Calculated properties

single manganese adatom at an A-type step, with its square microfacet, on Ag(111) by transition-state theory on RPBE with r²SCAN+rVV10's prefactor (remark: the same calculation in r2SCAN+rVV10 missed its lab check on barriers; the adatom is metastable, as it's lower once it enters or rearranges the surface; the prefactor is assumed, and may be tenfold off; only a scale, as the barrier is under 3 kT) -> rate per path of descending the step by exchange (250 °C) 1.2e+11 s⁻¹, rate per path of descending the step by exchange (400 °C) 2.2e+11 s⁻¹